Calculated properties

When Mg$_2$CdAs$_2$O$_8$ [P$\bar{1}$] is calculated with PBEsol, the mean electron effective mass is 0.38 m_e.
We ran HSE06 on N-Nb2O5 [C2/m] and found that its mean electron effective mass is 0.66 m_e. Measurements on Nb2O5 (phase not stated) find an electron mass of 3 m_e (density-of-states).
We ran r2SCAN on LaNaK2F6 [No. 87] (+1.5% equibiaxial strain in (001)) and found that its mean electron effective mass is 0.57 m_e.
When LiTaOsSn [F$\bar{4}$3m] is calculated with PBEsol, the mean electron effective mass is 0.41 m_e.
When WS$_2$ [P$\bar{6}$m2] (at 1.5 GPa) is calculated with r²SCAN+D3(BJ), the mean electron effective mass is 0.59 m_e.
When C$_{10}$H$_{10}$Cl$_2$ZnN$_6$O$_2$ [P$\bar{1}$] (on the lattice of C10H10Cl2HgN6O2) is calculated with r²SCAN+D3(BJ)-ATM (remark: doubtful), the mean electron effective mass is 5.57 m_e.
When Rb5AuO2Se [P4/mmm] is calculated with SCAN+rVV10, the mean electron effective mass is 0.90 m_e.
When C14H24Si2 [C2/m] is calculated with rVV10 (remark: doubtful), the mean electron effective mass is 2.58 m_e.
When C$_4$Br$_2$F$_6$Te [C2/c] (at 4.5 GPa) is calculated with r²SCAN+rVV10, the mean electron effective mass is 2.44 m_e.
When ordered Cd$_{0.8}$Zn$_{0.2}$O [R3m] is calculated with AK13, the mean electron effective mass is 0.20 m_e.
When dry ice (CO$_2$) (+3% uniaxial strain along [110]) is calculated with r²SCAN+rVV10, the mean electron effective mass is 0.71 m_e.
We ran HSE06+D3 on C$_5$H$_5$N$_3$S [P$\bar{1}$] and found that its mean electron effective mass is 2.03 m_e.
We ran r2SCAN on BaMnSb$_2$O$_8$ [C2/m] (remark: doubtful) and found that its mean electron effective mass is 1.19 m_e.
We ran PBEsol on Zn$_3$PbCd$_6$S$_2$Te$_8$ [P1] and found that its mean electron effective mass is 0.13 m_e.
When SiH$_4$ [I$\bar{4}$3m] (-2.4% biaxial strain in the (111) plane, other dimensions held) is calculated with optPBE-vdW (remark: doubtful), the mean electron effective mass is 0.90 m_e.
When Ba2VInAl2S8 [P-42m] is calculated with PBEsol (remark: doubtful: the gap is so narrow that the bands may be inverted), the mean electron effective mass is 1.13 m_e.
When TlNiScF6 [P312] is calculated with PBEsol, the mean electron effective mass is 4.89 m_e.
We ran MS-PBEl on ScB$_4$N$_5$ [I$\bar{4}$] (remark: doubtful) and found that its mean electron effective mass is 1.79 m_e.
We ran r2SCAN on KRbCd2Rh2Cl12 [C2] (remark: doubtful) and found that its mean electron effective mass is 5.41 m_e.
When Zn$_6$S$_2$Se$_3$Te [Pm] is calculated with r2SCAN, the mean electron effective mass is 0.15 m_e.
When C$_2$I$_4$O$_2$Pt$_2$ [C2/c] (-1.6% biaxial strain in the (010) plane) is calculated with rev-vdW-DF2 (remark: doubtful), the mean electron effective mass is 2.18 m_e.
We ran vdW-DF3-opt2 on Cu2BiScSe4 [I-42m] and found that its mean electron effective mass is 2.13 m_e.
We ran r2SCAN on anti-K2NiF4-type Ca$_4$Bi$_2$O (+2.4% shear strain between [001] and [100]) and found that its mean electron effective mass is 0.24 m_e.
We ran r²SCAN+rVV10 on C$_7$H$_3$ClN$_2$O$_2$ [P$\bar{1}$] (remark: doubtful) and found that its mean electron effective mass is 7.39 m_e.
We ran r2SCAN on SrGeTe$_2$ [P4/mmm] (remark: doubtful: the result may have an error that comes from the set-up or the analysis) and found that its mean electron effective mass is 0.13 m_e.
We ran MVS on ScB4P5 [I-4] and found that its mean electron effective mass is 0.57 m_e.
When Hf$_3$S$_5$Se [Cm] is calculated with r²SCAN+D3(BJ) (remark: doubtful), the mean electron effective mass is 0.60 m_e.
We ran SCAN on C$_8$H$_6$I$_4$ [P$\bar{1}$] (at 1.5 GPa) (remark: doubtful) and found that its mean electron effective mass is 3.07 m_e.
When montroydite (HgO) is calculated with r²SCAN+rVV10, the mean electron effective mass is 1.11 m_e.
We ran r²SCAN+rVV10 on Pb$_3$O$_4$ [Pbam] (-0.5% uniaxial strain along [100]) and found that its mean electron effective mass is 0.55 m_e.
When SrB2PtO6 [R-3] (-3.6% biaxial strain in the (0001) plane, other dimensions held) is calculated with PBEsol, the mean electron effective mass is 2.15 m_e.
We ran BLYP+U on potassium hexafluorobismuthate [R$\bar{3}$] and found that its mean electron effective mass is 1.26 m_e.